First-principles data

Calculations on Ta3NbO10 [Cm, #8] with DFT-r2SCAN yield a unit cell dimension a of 7.687 Å, a cell length b of 7.725 Å, a lattice constant c of 6.810 Å and a lattice angle β of the conventional cell of 106.4 °.